{"compound": "amorphous In-Zn-O with In:Zn = 1:3", "system": "Zn atom (bonded to 4 O at 1.95 to 2.04 Å) (the higher in coupling of 2 such), defect-free, quenched sample 1", "method": "LAK on r2SCAN geometries", "remark": "such values missed their lab check; a learned potential made the glass", "⁶⁷Zn quadrupolar coupling constant C_Q [MHz]": 46.4}
{"compound": "RuCpEt(CO)2 adsorbed on amorphous SiO2 with 4.1 OH per nm²", "system": "coverage 0.69 per nm², intact", "method": "HSE06-D3//r2SCAN+rVV10", "remark": "the same calculation in r2SCAN+rVV10 missed its lab check; one small patch, and a learned potential made the glass; the surface is metastable, as it has a lower form", "adsorbate binding energy E_b (more negative = stronger binding) [eV]": -1.06}
{"compound": "a (001) superlattice of rutile TiO2 and SiO2", "system": "3 and 3 cation planes in turn, stress-free, space group Amm2, the ideal rutile cell's axes a ≤ b", "method": "DFT (LDA)", "remark": "the same calculation in r2SCAN+rVV10 missed its lab check; the cell is polar, so this may be a frozen ferroelectric's response; undoped rutile TiO2 comes out much too soft", "soft-mode wavenumber along a [cm⁻¹]": 136, "soft-mode frequency (E ∥ b) [cm⁻¹]": 136, "wavenumber of the soft transverse optical phonon polarised along c [cm⁻¹]": 331, "soft-mode fraction of the ionic dielectric tensor component ε_ion,aa": 0.18, "fraction of the b-axis ionic permittivity due to the soft mode": 0.18, "relative weight of the soft mode in the phonon part of the permittivity (E ∥ c)": 0.20}
{"compound": "Cl⁻ + GaO⁺ ion-pair channel of gas-phase GaOCl under electron impact", "method": "ωB97M-V//ωB97X-D3(BJ)", "remark": "not checked against measurements; unsure, as CCSD(T) disagrees", "E_th (thermochemical, 0 K) [eV]": 9.83}
{"compound": "silyl-transfer reaction Al(C2H5)3 + SiH4 → Al(C2H5)2(SiH3) + C2H6 in the gas phase", "method": "PBE0-D3(BJ)//ωB97X-D3(BJ)", "remark": "not checked against measurements", "heat of reaction ΔH at 298 K [kJ mol⁻¹]": -23.5}
{"compound": "amorphous 1:1:2 indium-gallium-zinc oxide", "system": "O atom (of a hydroxyl; neighbours Ga at 1.94 Å (which has 4 O), Zn at 2.05 Å (4 O), Zn at 2.21 Å (5 O); H at 0.998 Å; 1.0 Å from the defect) at interstitial H (charge +1; as a hydroxyl; nearest metals Ga at 2.4 Å, Zn at 2.5 Å, Zn at 2.6 Å, Zn at 2.8 Å and Ga at 2.9 Å)", "method": "LAK with a full core hole on r2SCAN geometries", "remark": "such values missed their lab check; a learned potential made the glass", "O K-edge XANES onset shift (same atom, with defect minus without) [eV]": 2.19, "shift of the intensity-weighted mean energy of the O K-edge absorption vs. the same atom with the defect absent [eV]": 1.06}
{"compound": "clean C54-TiSi2(001)", "system": "reaction Si(nPr)(OMe)3 → C6H15O3Si* + H* (by C-H scission; Si(nPr)(OMe)3 = trimethoxy(propyl)silane), 1.57 nm² cell", "method": "rev-vdW-DF2//r2SCAN+rVV10", "remark": "not checked against measurements; the slab has a lower form", "energy change of reaction from isolated reactants to adsorbed products [eV]": -1.11}
{"compound": "gaseous Co(OAc)2", "system": "name: bis(acetato)cobalt", "method": "ωB97M-V//ωB97X-D3(BJ)", "remark": "not checked against measurements", "adiabatic ionization energy (AIE) [eV]": 8.85, "vertical electron affinity EA_v [eV]": 0.23, "adiabatic electron affinity (AEA) for forming the rearranged anion [eV]": 1.04, "anion VDE (rearranged anion structure) [eV]": 2.34}